Calculated properties

We ran r2SCAN on near-interface oxygen vacancy in a-La₂O₃/a-HfO₂ (0.5 Å into the amorphous La2O3 from interface 1, at a site bonded to 1 Hf + 3 La, Fermi level at the VBM of amorphous La2O3, against O2 molecules) (remark: one site in one model; a lower structure may be missing; not checked against measurements) and found that its E_f (q = +2) is 0.98 eV. When H₂O(ads) → OH(ads) + H(ads) on Ir(111) at a PF₃ precoverage of 2.9 nm⁻² (1.03 nm² cell) is calculated with harmonic transition-state theory on RPBE//rev-vdW-DF2 (remark: any barrier to entering the layer is left out), the log10(sr) at 300 °C, with sr the reactive sticking coefficient without blocking by the layer is -10.3. When one impact of a neutral 50 eV Ar atom on structurally rearranged model of a-Si₃N₄ with F and NH species (incident at 55° from the normal, on a line that passes 0.90 Å from H 0.7 Å above the top and 0.89 Å from N at the top, slab at 0 K) is calculated with r2SCAN molecular dynamics (remark: not checked against measurements; one trajectory, not a mean; a learned potential made the glass), the reflected Ar kinetic energy is 8.94 eV, the percentage of initial kinetic energy retained by the reflected argon is 17.9 %, the kinetic energy of the NH ejected from the front is 0.60 eV, the exit angle of the NH ejected from the front (from the normal) is 57 degrees, the rotational and vibrational kinetic energy of the NH ejected from the front (as it comes clear) is 0.11 eV and the angle between the outgoing direction of the reflected Ar and the surface normal is 57 °. We ran r2SCAN+rVV10 on the reaction O-H* + O-Hf(NMe2)3* → (O)2Hf(NMe2)2* + HNMe2 (later ligand exchange; following O-H* + Hf(NMe2)4 → O-Hf(NMe2)3* + HNMe2; the grafted Hf is bonded to one O and one OH of the surface) on amorphous Ta2O5 with 4.7 OH per nm² (1.27 nm² cell) (remark: this method missed its lab check on barriers; one patch of a glass that a learned potential made; the starting surface has a lower form) and found that its reaction barrier referenced to the starting point of the path is 0.79 eV and its reverse reaction barrier relative to the adsorbed product state is 1.22 eV. We ran ωB97M-V//ωB97X-D3(BJ) on the gas-phase dissociative electron attachment e⁻ + TeMe(OtBu) → Te(OtBu) + CH3⁻ (remark: not checked against measurements) and found that its thermodynamic threshold (T = 0 K) is 2.17 eV. When the band of the O-H stretch of weakly hydrogen-bonded OH bonded to Si (the higher in wavenumber of 2 such; 2 modes per cell) at the reacting site before the step Mo(CO)6 → Mo(CO)5* + CO on hydroxylated α-cristobalite SiO₂(101) (single silanols, 4.9 OH/nm²) (1.6 nm² cell) is calculated with PBEsol (remark: such values missed their lab check in r2SCAN+rVV10), the harmonic band position averaged over modes with intensities as weights is 3586 cm⁻¹. We ran PBEsol on rescaled r2SCAN geometries on the interstitial-interstitial B–H complex in Ru [P6₃/mmc] (96-site supercell) (remark: not checked against measurements) and found that its binding energy of the lowest-energy configuration found (positive = attractive) is 0.020 eV. When Ta(CH₃)₃Cl* on Al-terminated Al₃Ta(110) precovered by C₂H₅* at 2.9 nm⁻² (1.4 nm² cell) is calculated with rev-vdW-DF2, the net charge of the adsorbed species by Bader analysis is -1.68 e, the work function change upon adsorption, ΔΦ is -0.34 eV and the highest unscaled harmonic adsorbate frequency ω_max is 3040 cm⁻¹. We ran rev-vdW-DF2//r2SCAN+rVV10 on N₂H₄/fluorinated rutile-TiO₂(110) (F_t 5.2 nm⁻², F_br 5.2 nm⁻²) (coverage 0.87 per nm², intact) (remark: not checked against measurements; depends on the slab's thickness; the surface is metastable, as it has a lower form) and found that its ΔE_ads (negative means binding) is -1.09 eV. When gaseous CoH(iPr-amd) (name: (N,N'-diisopropylacetamidinato)hydridocobalt) is calculated with ωB97M-V//ωB97X-D3(BJ), the energy change of the anion on relaxation from the neutral geometry is -0.12 eV. We ran r2SCAN on r2SCAN+rVV10 geometries on a surface Co atom (bonded to 9 Co, and to B and Cl of the adsorbate; 0.1 Å above the adsorbate-free surface's top heavy atom; one of 3 alike) beside intact adsorbed BCl3 on bare Co(0001) slab (coverage 1.19 per nm²) (remark: at best metastable, as a reacted form is lower) and found that its ground-state q_Bader(Co) is 0.09 e, its Q_Bader of Co (final state, incl. core-hole charge) is -0.01 e, its local spin magnetic moment on Co in the ground state is 1.67 μ_B and its spin moment on the cobalt atom in the core-hole final state is 0.43 μ_B. When Zn on Si's site in 3C-SiC [F-43m] (3C polytype, charge +1, spin 3/2, about Td symmetry, nucleus: Si with 4 C at 1.88 to 1.89 Å, 3.46 Å from the atom with the most spin, mean of 12 alike) is calculated with r2SCAN on HSE06 geometries, the ∫(ρ↑ − ρ↓) dV over the atom's Voronoi cell is -0.001 electrons. We ran HSE06 on C on N's site next to a vacancy of N in h-BN [P63/mmc] (at the measured lattice, charge +1, spin 1/2, about Cs symmetry, nucleus: C with 3 B at 1.51 to 1.54 Å, part of the defect and with the most spin) and found that its ¹³C Fermi contact term a is 33.1 MHz, its anisotropic ¹³C HFC A_aniso (A∥ = A_iso + 2A_aniso) is 53.6 MHz, its ∫(ρ↑ − ρ↓) dV over the atom's Voronoi cell is 0.597 electrons, its PAW-sphere s spin population of the atom is 0.015 electrons and its p-projected spin magnetization within the atom's PAW sphere is 0.298 electrons. We ran HSE06 on S_N–Ca_Ga in wurtzite GaN (charge +1, spin 1/2, about Cs symmetry, nucleus: S with 3 Ga at 2.23 to 2.24 Å and 1 Ca at 2.53 Å, part of the defect, 3.55 Å from the atom with the most spin) and found that its ³³S NQCC is 10.8 MHz, its asymmetry parameter η is 0.13, its ∫(ρ↑ − ρ↓) dV over the atom's Voronoi cell is 0.004 electrons and its p-projected spin magnetization within the atom's PAW sphere is 0.003 electrons. We ran PBEsol on S randomly substituted for Al in Al [Fm-3m] (5.8 per 100 lattice sites) (remark: many defects may have changed form on relaxing) and found that its shortest S–S distance is 2.94 angstrom, its closest S···Al contact is 2.31 angstrom and its shortest Al–Al distance is 2.66 angstrom. When an O atom (bonded to 2 Si at 1.64 to 1.65 Å with an angle of 163°; 3.8 Å from the defect's centre; 2.4 Å into the amorphous SiO2 from the other interface) at interstitial H (charge +1; 5.4 Å into the amorphous SiO2 from the interface) in a stack of SiO₂/Si(001) (model 2) is calculated with PBEsol ΔSCF on HSE06 geometries (remark: atoms' shifts narrowly missed their lab check; one small model of the interface), the O 1s binding energy shift relative to the average inside the defect-free amorphous SiO₂ is 0.70 eV, the O 1s initial-state shift with respect to the average binding energy in the interior of the amorphous SiO₂ without the defect is 1.05 eV and the final-state relaxation component of the oxygen 1s photoemission shift from the average line inside the amorphous SiO₂ before the defect is introduced is -0.35 eV.